transition-state theory on HSE06-D3(BJ)//r²SCAN+rVV10 run on Cu2O(100) with 5.6 bridging OH per nm² (a model of copper's native oxide), reaction C6H6N* + H* → aniline at a full inhibitor layer of aniline (bound by aniline + OH* → C6H6N* + H2O; 4.2 per nm²), 1.43 nm² cell (remark: r2SCAN+rVV10 missed its lab check on layers' densities and losses) finished: activation energy from the local Arrhenius slope for gaseous product desorption at 250 °C = 1.98 eV, common logarithm of k_des in s⁻¹ for the volatile product at 250 °C = -0.6
transition-state theory on ωB97M-V//r²SCAN+rVV10 run on a-Ta₂O₅ (4.7 OH/nm²), reaction O-H* + Ru(EtCp)2 → O-Ru(EtCp)* + EtCpH (Ru(EtCp)2 = bis(ethylcyclopentadienyl)ruthenium), supercell area 1.27 nm², p_gas = 10 Pa (remark: not checked against measurements; one patch of a glass that a learned potential made; the slab has a lower form) finished: activation energy from the local Arrhenius slope for gaseous product desorption at 250 °C = 0.85 eV, common logarithm of k_des in s⁻¹ for the volatile product at 250 °C = 11.4
transition-state theory on optB88-vdW//r²SCAN+rVV10 run on a-Al₂O₃ (7.2 OH/nm²), reaction Mo(cht)(CO)3 → Mo(cht)(CO)2* + CO (Mo(cht)(CO)3 = tricarbonyl(cycloheptatriene)molybdenum), supercell area 1.11 nm², p_gas = 10 Pa (remark: not checked against measurements; one patch of a glass that a learned potential made; the slab has a lower form) finished: activation energy from the local Arrhenius slope for gaseous product desorption at 250 °C = 0.25 eV, common logarithm of k_des in s⁻¹ for the volatile product at 250 °C = 11.9
transition-state theory on HSE06-D3(BJ)//r²SCAN+rVV10 run on Si(100)-(2×1) with two H per dimer, one on each dimer atom, reaction Mo(CO)6 → Mo(CO)5* + CO, supercell area 1.18 nm², p_gas = 10 Pa (remark: not checked against measurements) finished: activation energy from the local Arrhenius slope for gaseous product desorption at 250 °C = 0.15 eV, common logarithm of k_des in s⁻¹ for the volatile product at 250 °C = 12.6
transition-state theory on HSE06-D3(BJ)//r²SCAN+rVV10 run on a-SiO₂ (4.1 OH/nm²), reaction [CHO2]* + Mo(CO)6 → [CHO2]Mo(CO)5* + CO at a full inhibitor layer of HCOOH (bound by HCOOH + OH* → CHO2* + H2O; 4.1 per nm²), supercell area 1.45 nm², p_gas = 10 Pa (remark: not checked against measurements; one patch of a glass that a learned potential made; the slab has a lower form; with estimated vibrations) finished: activation energy from the local Arrhenius slope for gaseous product desorption at 250 °C = 0.12 eV, common logarithm of k_des in s⁻¹ for the volatile product at 250 °C = 12.4
transition-state theory on rev-vdW-DF2//r²SCAN+rVV10 run on a-Si₃N₄ with 4.3 NH₂/nm² and 4.3 NH/nm², reaction [C5H7O2]* + Ru(chd)(CO)3 → [C5H7O2]Ru(chd)(CO)2* + CO (Ru(chd)(CO)3 = tricarbonyl(1,3-cyclohexadiene)ruthenium) at a full inhibitor layer of acetylacetone (enol) (bound by Hacac + NH2* → C5H7O2* + NH3; 3.4 per nm²), supercell area 1.16 nm², p_gas = 10 Pa (remark: not checked against measurements; its edge-sharing tetrahedra may be unusually reactive; one patch of a glass that a learned potential made; the slab has a lower form; with estimated vibrations) finished: activation energy from the local Arrhenius slope for gaseous product desorption at 250 °C = 0.13 eV, common logarithm of k_des in s⁻¹ for the volatile product at 250 °C = 12.7
transition-state theory on optB88-vdW//r²SCAN+rVV10 run on a-HfO₂ (6.7 OH/nm²), reaction OH* + pyrrole → NC4H4* + H2O, supercell area 1.19 nm², p_gas = 10 Pa (remark: not checked against measurements; one patch of a glass that a learned potential made) finished: activation energy from the local Arrhenius slope for gaseous product desorption at 250 °C = 0.93 eV, common logarithm of k_des in s⁻¹ for the volatile product at 250 °C = 7.3
transition-state theory on r²SCAN+rVV10 run on clean ruthenium (0001) surface, reaction C4H9S* + NH3 → BuSH + NH2* at a full inhibitor layer of butanethiol (bound by BuSH → C4H9S* + ½ H2; 5.7 per nm²), supercell area 1.57 nm², p_gas = 10 Pa (remark: this method missed its lab check on layers' densities and losses) finished: activation energy from the local Arrhenius slope for gaseous product desorption at 250 °C = 0.83 eV, base-10 logarithm of the Arrhenius A factor for release of the gaseous product from the surface, in s⁻¹, at 250 °C = 19.1, common logarithm of k_des in s⁻¹ for the volatile product at 250 °C = 11.1